First-principles data

According to RPBE//rev-vdW-DF2, *CH2C(O)CHC(CH2)O → *CH2C(O)CHC(CH)O + *H over Pt(111) has an activation barrier relative to the adsorbed reactant of 0.68 eV.

According to rev-vdW-DF2, the dissociation of Ta(CH3)3Cl* into Ta(CH3)3* and Cl* on N-terminated ε-TaN(10-11) (remark: this method missed its lab check) has an activation barrier relative to the adsorbed reactant of 0.09 eV.

According to optB88-vdW//rev-vdW-DF2, Ru(10-15): cyclo[C(CH2CH3)(O)CCCHCH]* → cyclo[C(CH2CH3)(O)CCCCH]* + H* (remark: the same calculation in rev-vdW-DF2 missed its lab check) has an activation barrier relative to the adsorbed reactant of 0.85 eV.

At the r2SCAN+rVV10//rev-vdW-DF2 level, the surface reaction Si2* → 2 Si* over the Al-terminated (110) plane of Al3Ti (remark: the same calculation in rev-vdW-DF2 missed its lab check) shows an activation barrier relative to the adsorbed reactant of 0.29 eV.

At the r2SCAN+rVV10//rev-vdW-DF2 level, *SiICH3 → *CH3 + *SiI on the Si-terminated (112) facet of tetragonal-phase MoSi2 (remark: the same calculation in rev-vdW-DF2 missed its lab check; the surface itself rearranges) shows an activation barrier relative to the adsorbed reactant of 1.23 eV.

According to r2SCAN+rVV10//rev-vdW-DF2, the dissociation step *Al(CH2CHCH2)(C2H5)2 → *Al(C2H5)2 + *CH2CHCH2 on the (110) facet of IrAl terminated by both Al and Ir (remark: the same calculation in rev-vdW-DF2 missed its lab check) has an activation barrier relative to the adsorbed reactant of 0.40 eV and an ETS relative to the gas-phase reactant of -2.99 eV.

According to r2SCAN+rVV10//rev-vdW-DF2, the reaction CH3CCH* → CH3CC* + H* on Al/Ni-terminated NiAl(110) precovered with 12.8 Al per nm² (0.94 nm² cell) (remark: the same calculation in rev-vdW-DF2 missed its lab check on clean surfaces' barriers) has an activation barrier relative to the adsorbed reactant of 2.12 eV, a reverse reaction barrier with respect to separately adsorbed products of 1.19 eV, an ETS relative to the gas-phase reactant of 0.05 eV and a transition-state destabilisation relative to the clean surface, both energies referenced to the gas (positive = less stable) of 1.03 eV.

According to RPBE//rev-vdW-DF2, the reaction WOCl* → WO* + Cl* on Si-terminated tetragonal WSi2(112) has an activation barrier relative to the adsorbed reactant of 0.54 eV.

According to optB88-vdW//rev-vdW-DF2, the reaction IrO(MeCp)* → IrO* + (MeCp)* on Ir(211) (remark: the same calculation in rev-vdW-DF2 missed its lab check) has an activation barrier relative to the adsorbed reactant of 0.30 eV.

At the optB88-vdW//rev-vdW-DF2 level, SiO* → O* + Si* on the Si-terminated (10-12) surface of TaSi2 (remark: the same calculation in rev-vdW-DF2 missed its lab check) shows an activation barrier relative to the adsorbed reactant of 0.38 eV and an ETS relative to the gas-phase reactant of -2.20 eV.

According to rev-vdW-DF2, *SiH2Cl2 → *SiHCl2 + *H over Cu(111) (remark: this method missed its lab check) has an activation barrier relative to the adsorbed reactant of 0.03 eV and an ETS relative to the gas-phase reactant of -0.41 eV.

According to r2SCAN+rVV10//rev-vdW-DF2, the reaction SiBr* → Br* + Si* on Si-terminated HfSi(210) (axes b < c < a) (remark: the same calculation in rev-vdW-DF2 missed its lab check) has an activation barrier relative to the adsorbed reactant of 0.12 eV.

According to RPBE//rev-vdW-DF2, the decomposition of surface-bound MoO2Br2 to surface-bound MoO2Br and Br on Mo(110) with 7.1 coadsorbed CH3 per nm² (surface cell area 1.12 nm²) (remark: only an estimate, as no saddle converged) has an activation barrier relative to the adsorbed reactant of 0.52 eV, an ETS relative to the gas-phase reactant of 0.04 eV and a transition-state destabilisation relative to the clean surface, both energies referenced to the gas (positive = less stable) of 3.11 eV.

At the optB88-vdW//rev-vdW-DF2 level, the reaction CH3CCCCH3* → CH3CCCCH2* + H* on Al/Rh-terminated RhAl(110) (remark: the same calculation in rev-vdW-DF2 missed its lab check) shows an activation barrier relative to the adsorbed reactant of 0.82 eV.

At the r2SCAN+rVV10//rev-vdW-DF2 level, the dissociation step *CCCCC → *CCC + *C2 on the (110) facet of CoAl terminated by both Al and Co (remark: the same calculation in rev-vdW-DF2 missed its lab check; the energy of spin polarization is rev-vdW-DF2's; the slab's lower magnetic state isn't used) shows an activation barrier relative to the adsorbed reactant of 1.37 eV.

At the optB88-vdW//rev-vdW-DF2 level, cleavage of hydrogen from surface-bound SiHI, with SiI and H both staying adsorbed, on Mo5Si3(110) terminated by silicon (remark: the same calculation in rev-vdW-DF2 missed its lab check) shows an activation barrier relative to the adsorbed reactant of 0.63 eV.